| Compound | System | Theory | Remark | Isotropic ¹²⁵Te hyperfine coupling a [MHz] | Anisotropic ¹²⁵Te hyperfine constant b (A∥ = a + 2b) [MHz] |
|---|---|---|---|---|---|
| Si (silicon) | Sb-Te pair (SbSi–TeSi), charge 0, spin 1/2, about C3v symmetry, nucleus: Te with 3 Si at 2.56 to 2.57 Å and 1 Sb at 3.25 Å, part of the defect, 2.56 Å from the atom with the most spin | HSE06 hybrid DFT | the cell is far too small for this state; the isotropic part lacks core polarization; in a test radical the isotropic part was over 25% off the all-electron value | -1984 | -47.5 |